Within r²SCAN+rVV10, LaAc2ThBi4 in P2/m is found to have a La 5d partial density of states at the Fermi level per eV per La atom of 0.36, a La 4f partial density of states at the Fermi level per eV per La atom of 0.060, an Ac 6d partial density of states at the Fermi level per eV per Ac atom of 0.42, an Ac 5f partial density of states at the Fermi level per eV per Ac atom of 0.053, a Th 6d partial density of states at the Fermi level per eV per Th atom of 0.54 and a Th 5f partial density of states at the Fermi level per eV per Th atom of 0.22.
Ge$_2$SiZr$_6$ in P-62m was studied in r²SCAN, where its plasma energy equals 2.71 eV, its Fermi velocity v$_F$ (rms) equals 3.61 ×10⁵ m/s, its interconnect figure of merit ρλ equals 25.2 ×10⁻¹⁶ Ω m², its minimum plasma frequency equals 1.72 eV, its largest principal plasma frequency equals 4.01 eV and its ρ$_{0λ}$ along the best axis equals 11.4 ×10⁻¹⁶ Ω m².